WAl [Fd-3m], (001) surface, 10.9 Å film | mBEEF | surface energy: 2.7 J/m²
Mg2TiPd9 [P4/mmm] | r2SCAN+D3(BJ) | mean density of states in a window of roughly ±0.4 eV centred on EF: 0.786 states/eV per atom
tetragonal PdNiGe [No. 129], substitutional Pb on the Pd site (Pb_{Pd}), 1/8 substitution | MS-B86bl | mean density of states in a window of roughly ±0.4 eV centred on EF: 0.402 states/eV per atom
orthorhombic PtSi [Pnma] | DFT-PBEsol | calculated VBM–CBM gap: 0.0 eV [experiment: band gap = 0 eV (B31, a metal, no gap)]
rhombohedral TiP2S6 [No. 146] | r2SCAN+D3(BJ) | cell parameter a: 5.994 Å | unit cell dimension c: 19.04 Å
monoclinic Mg5Au6Ga [No. 12], neutral Ga-on-Mg antisite (Ga_{Mg}) (next to 8 Au, 2 Ga and 4 Mg), 24-atom simulation cell, with respect to the elemental phases | DFT-PBEsol | defect formation enthalpy ΔHf: 0.9 eV
trigonal Sc3Sb2S [No. 164] | HISS | mean density of states in a window of roughly ±0.2 eV centred on EF: 0.250 states/eV per atom
Sc3PdGa2, (101) slab, approximately 9 Å thick, {310} in cubic notation, with aluminum replacing the outermost gallium | hybrid DFT (HSE06) | calculated VBM–CBM gap: 0.0 eV